* GaBNSb (Pmm2, #25), external pressure of 3 GPa: rev-vdW-DF2 lattice parameter a 2.680 Å, lattice constant b 3.083 Å, lattice constant c 7.608 Å, density ρ 5.715 g/cm³, average nearest-neighbor distance 1.915 Å, shortest Sb nearest-neighbour distance 2.531 Å
* Fe2Pt3Ni3 (P-4m2, #115): AM05 (remark: doubtful: it includes the strain energy of another functional's geometry) E_form -0.16 eV per atom
* RbInZr2O6 (I-42m, #121), external pressure of 4 GPa: HSE06@PBE theoretical minimum direct band gap 3.264 eV
* AgHgAsS3 (Cc), +1% biaxial strain in the (001) plane, other dimensions held: GGA-PBE directionally averaged hole effective mass (harmonic mean) 1.236 m0, E_strain 0.914 meV/atom, ⟨σ_∥⟩ (tension positive) 0.820 GPa
* GeSb2Se4 (I-4m2, #119): PET-OMat-S (machine-learned potential) mean atomic volume 26.8 Å^3/atom
* HfTi2SiO8 (Pmmm, #47), external pressure of 7.5 GPa: mBJ theoretical minimum direct band gap 2.542 eV
* cadmium(II) bromide (R-3m, #166), in the CdCl2 lattice: PBE+D3(BJ) (remark: doubtful) optical birefringence (extraordinary minus ordinary) -0.039
* SiGe (P3m1, #156), +1.5% (0001) biaxial strain, out-of-plane dimension fixed: PET-OMAD-S (machine-learned potential) E_strain 5.487 meV/atom, ⟨σ_∥⟩ (tension positive) 2.675 GPa
* AuCuSnBi (P2/m, #10), +1.6% strain along the [010] axis, no transverse cell relaxation: GGA-PBE electronic density of states near the Fermi level (within about 0.2 eV) 0.408 states/eV per atom, E_strain 1.333 meV/atom
* Mg2Cu2SiGeO8 (Imm2): MACE-MPA-0 (machine-learned potential) (remark: without LO-TO splitting) highest optical phonon frequency at Γ 759 cm-1
* hexagonal boron nitride, [11-20], [1-100] shear strain component = +0.75%: optB88-vdW average electron effective mass 0.55 m0
* Mg2SnPBr3 (P4/mmm, #123), in the Mg2SnPCl3 lattice: LDA electronic density of states near the Fermi level (within about 0.2 eV) 0.128 states/eV per atom